compound	space group	functional	remark	highest-frequency Γ mode without LO–TO splitting [1/cm]
Ta2WMo8	No. 12	EAM (force field)	without LO-TO splitting	255
Ag2InBS4	No. 82	SevenNet-l3i5 (machine-learned potential)	without LO-TO splitting	556
In3Ga2Sb5	No. 119	PBEsol	without LO-TO splitting	207
Ru3RhPt2	No. 156	PET-MAD-S 1.6 (machine-learned potential)	without LO-TO splitting	253
CaPd4Ge2	No. 136	PET-OMat-S (machine-learned potential)	without LO-TO splitting	219
CuAl4	No. 166	PET-OMAD-S (machine-learned potential)	without LO-TO splitting	301
In3GaSe4	No. 6	SevenNet-0+D3(BJ) (machine-learned potential)	without LO-TO splitting	251
Mo5Al3	No. 140	PET-MAD-S 1.6 (machine-learned potential)	without LO-TO splitting	568
LiScPdSn	F-43m	PET-OMAD-S (machine-learned potential)	without LO-TO splitting	362
Y2Cu2GeSn	P3m1	MACE-MPA-0 (machine-learned potential)	without LO-TO splitting	198
CoSb2O6	P-31m	MACE-MPA-0 (machine-learned potential)	not the ground state; without LO-TO splitting	607
V3Ni2	No. 139	MACE-MPA-0 (machine-learned potential)	without LO-TO splitting	269
Ti5NbCo6	No. 71	PBEsol	without LO-TO splitting	323
Ir2RhCo3	No. 156	r²SCAN	without LO-TO splitting	270
Sc3CoAg2	No. 65	SevenNet-l3i5 (machine-learned potential)	without LO-TO splitting	239
SnGeSi4	No. 119	PET-OMat-S (machine-learned potential)	without LO-TO splitting	451
NiCuAl2	No. 225	PET-OMat-S (machine-learned potential)	without LO-TO splitting	303
Ni2AgCu5	No. 25	EAM (force field)	without LO-TO splitting	276
Hg3Zn2Te5	No. 119	PBEsol	without LO-TO splitting	179
CaZnTeO5	No. 15	PBEsol	without LO-TO splitting	761
V2MoSi	No. 40	PET-MAD-S 1.6 (machine-learned potential)	without LO-TO splitting	377
HgZn2Te3	Imm2	PBEsol	without LO-TO splitting	183
Mn3Fe3Co	No. 160	MEAM (force field)	not the ground state; without LO-TO splitting	267
RhPt5Pd4	No. 123	PET-MAD-S 1.6 (machine-learned potential)	without LO-TO splitting	209
TiTaC	No. 156	PBEsol	without LO-TO splitting	644
Ti4CuZn	No. 123	MACE-MPA-0 (machine-learned potential)	without LO-TO splitting	260
InGaWO6	No. 113	PBEsol	without LO-TO splitting	838
RhAg3Zn4	No. 123	PET-MAD-S 1.6 (machine-learned potential)	without LO-TO splitting	201
W5Ag3	No. 71	PBEsol	without LO-TO splitting	215
LaRhGa	No. 194	PBEsol	without LO-TO splitting	214
Y5GaAl4	No. 123	MACE-MPA-0 (machine-learned potential)	without LO-TO splitting	230
Ba2AgCu	P21/m	PBEsol	without LO-TO splitting	127